First-principles data

At the r²SCAN+U level, CoCu₂Rb₃F₉ in Cm shows a Co local moment of 2.59 μB.
According to r²SCAN+rVV10 shifted to the HSE06 gap, ordered Hg₀.₂₅Cd₀.₇₅Se in P-43m has a refractive index n (λ → ∞) of 2.67, a clamped-ion dielectric permittivity ε(∞) of 7.15, a real refractive index (589 nm) of 2.78, a direct absorption onset at α = 1 μm⁻¹ of 1.09 eV, a computed energy difference ΔE (absorption onset minus band gap) of 0.02 eV and a direct absorption onset at α = 10 μm⁻¹ of 2.46 eV.